Calculations on CoSi thermal ALD with alternating CoCl2 and Si3H8 pulses, CoCl2 first, on CoSi(100) with mixed Co–Si termination (doses: 10 Pa for 2 s then 100 Pa for 10 s, with 5 s purges) with a mean-field microkinetic model on optB88-vdW//rev-vdW-DF2 (worse than guessing on published processes) (remark: this model missed its lab check; growth from the precursor alone may be false; some by-products' volatility is assumed; unlimited, CVD-like growth from an endless supply of gas, off the film's composition; the amount may depend on the film's assumed reach) yield a net Co deposition per ALD cycle at 400 °C of 33 atoms/nm² and a net Si deposition per ALD cycle at 400 °C of 66 atoms/nm².